DFT results

[PBEsol+SOC] CrRh4 (space group I4/m), -3% biaxial strain in the (001) plane: density of states N(E) averaged over approximately EF ± 0.2 eV = 1.098 states/eV per atom, largest on-site spin moment = 1.786 μB, maximum on-site orbital magnetic moment (absolute value) = 0.019 μB
[HSE06] tetragonal Hg₈Ge (space group No. 139), lattice fixed to that of Au₈Ge (remark: doubtful): density of states N(E) averaged over approximately EF ± 0.2 eV = 0.229 states/eV per atom
[r²SCAN+SOC] monoclinic MnRh₃As₄ (space group No. 6): density of states N(E) averaged over approximately EF ± 0.2 eV = 0.504 states/eV per atom, largest on-site spin moment = 3.424 μB, maximum on-site orbital magnetic moment (absolute value) = 0.012 μB
[mBEEF] orthorhombic Mn₂BaNP (space group No. 63), at p = 10 GPa (remark: not the ground state): density of states N(E) averaged over approximately EF ± 0.2 eV = 0.551 states/eV per atom, spin polarisation in the vicinity of the Fermi level = 8.88 %
[PBEsol] AuSn2Bi (space group P21/m): density of states N(E) averaged over approximately EF ± 0.2 eV = 0.497 states/eV per atom
[HSEsol] NiAs-type NbS (space group P63/mmc): density of states N(E) averaged over approximately EF ± 0.2 eV = 0.510 states/eV per atom, average vF = 7.201 10⁵ m/s
[PBEsol] tetragonal BiScBa₂N₆ (space group No. 123), [110] axis strained uniaxially by +2.4%: density of states N(E) averaged over approximately EF ± 0.2 eV = 1.044 states/eV per atom, E(ε) − E(0) = 1.528 meV/atom, uniaxial stress (tension positive) = 1.432 GPa
[LDA] tetragonal ZnHg₂Te₃ (space group No. 139): density of states N(E) averaged over approximately EF ± 0.2 eV = 0.513 states/eV per atom
[LDA] rocksalt zirconium carbide: density of states N(E) averaged over approximately EF ± 0.2 eV = 0.152 states/eV per atom, average vF = 5.570 10⁵ m/s, arithmetic mean of the Voigt and Reuss shear moduli = 175.9 GPa, VRH-averaged elastic modulus E = 426.5 GPa, c11 = 521.8 GPa, c12 = 109.2 GPa; vs experiment: shear modulus = 170 GPa (cubic, 293 K, polycrystal average from single-crystal data), Young's modulus = 400 GPa (ceramic, typical value), C11 = 472 GPa (single crystal, 298 K, carbon-deficient, ZrC0.89 to ZrC0.94), C12 = 98.7 GPa (single crystal, 298 K, carbon-deficient, ZrC0.89 to ZrC0.94)
[r²SCAN+D3(BJ)] trigonal ordered SbGaS₀.₅Se₂.₅ (space group No. 164), +1% strain along the [112̄0] axis, no transverse cell relaxation: density of states N(E) averaged over approximately EF ± 0.2 eV = 0.141 states/eV per atom, E(ε) − E(0) = 0.684 meV/atom, uniaxial stress (tension positive) = 0.956 GPa
[PBEsol+SOC] orthorhombic Co₄Ir₃ (space group No. 71): density of states N(E) averaged over approximately EF ± 0.2 eV = 1.310 states/eV per atom, largest on-site spin moment = 1.090 μB, maximum on-site orbital magnetic moment (absolute value) = 0.067 μB
[LAK] tetragonal V₂TaGe₂ (space group No. 127), [100] axis strained uniaxially by -1%: density of states N(E) averaged over approximately EF ± 0.2 eV = 0.644 states/eV per atom, E(ε) − E(0) = -1.975 meV/atom, uniaxial stress (tension positive) = 0.399 GPa